Q: What does r2SCAN+rVV10 give for a free-standing (110) film of 7 cation layers cut from cubic (Fm-3m) HfO2 (bare, held to its symmetry) (remark: not checked against measurements; keeps its phase only while its symmetry is held)?
A: The layer-averaged bond length for cation layer 1 (layer 1 outermost, both faces averaged) is 2.104 Å, the layer-averaged bond length for cation layer 2 (layer 1 outermost, both faces averaged) is 2.180 Å, the layer-averaged bond length for cation layer 3 (layer 1 outermost, both faces averaged) is 2.180 Å and the layer-averaged bond length for cation layer 4 (layer 1 outermost, both faces averaged) is 2.186 Å.

Q: What does r2SCAN+rVV10 give for a free-standing (-111) film of 5 cation layers cut from monoclinic (P21/c) Hf0.5Zr0.5O2 (Hf and Zr in alternate planes, with 4 × (O replaced by NH) on each face per 44 Å² cell) (remark: not checked against measurements; sensitive to the arrangement of H)?
A: The average bond length d_avg in cation layer 1 counted from the side where the vacuum level is higher is 2.162 Å, the average bond length d_avg in cation layer 2 counted from the side where the vacuum level is higher is 2.137 Å, the average bond length d_avg in cation layer 3 counted from the side where the vacuum level is higher is 2.132 Å, the average bond length d_avg in cation layer 4 counted from the side where the vacuum level is higher is 2.145 Å and the average bond length d_avg in cation layer 5 counted from the side where the vacuum level is higher is 2.146 Å.

Task: estimate the r2SCAN+rVV10 result for a slab model of the orthorhombic Pca21 ZrO₂ (010) surface (free-standing, 6 cation layers) (polar axis c, 1×2 cell, bare) (remark: not checked against measurements).
Answer: average bond length d_avg in cation layer 1 counted from the side where the vacuum level is higher 2.063 Å, average bond length d_avg in cation layer 2 counted from the side where the vacuum level is higher 2.154 Å, average bond length d_avg in cation layer 3 counted from the side where the vacuum level is higher 2.165 Å, average bond length d_avg in cation layer 4 counted from the side where the vacuum level is higher 2.146 Å, average bond length d_avg in cation layer 5 counted from the side where the vacuum level is higher 2.143 Å and average bond length d_avg in cation layer 6 counted from the side where the vacuum level is higher 2.088 Å

Q: What does r2SCAN+rVV10 give for the 6-cation-layer unsupported (001) slab of anatase TiO₂ (space group I41/amd) (2×2 cell, with 1 NH3 taken up on each face per 57 Å² cell) (remark: not checked against measurements)?
A: The layer-averaged bond length for cation layer 1 (layer 1 outermost, both faces averaged) is 1.866 Å, the layer-averaged bond length for cation layer 2 (layer 1 outermost, both faces averaged) is 1.942 Å and the layer-averaged bond length for cation layer 3 (layer 1 outermost, both faces averaged) is 1.946 Å.

Q: What does r2SCAN+rVV10 give for a free-standing (11-20)-cut membrane of corundum-structured Al₂O₃ (R-3c) comprising 10 cationic layers (indexed on a 4.8 × 4.8 × 13.0 Å cell, bare) (remark: not checked against measurements)?
A: The layer-averaged bond length for cation layer 1 (layer 1 outermost, both faces averaged) is 1.851 Å, the layer-averaged bond length for cation layer 2 (layer 1 outermost, both faces averaged) is 1.899 Å, the layer-averaged bond length for cation layer 3 (layer 1 outermost, both faces averaged) is 1.898 Å, the layer-averaged bond length for cation layer 4 (layer 1 outermost, both faces averaged) is 1.898 Å and the layer-averaged bond length for cation layer 5 (layer 1 outermost, both faces averaged) is 1.898 Å.